Calculated properties

At the SevenNet-0 (machine-learned potential) level, As substituting for S in BiGaO2S (space group P4mm) (1 in 6) shows an energy of substitution of 2.01 eV.
According to r2SCAN+rVV10, lead on the copper site (PbCu) in 2H delafossite copper aluminum oxide (1 in 8) has an energy of substitution of 1.49 eV.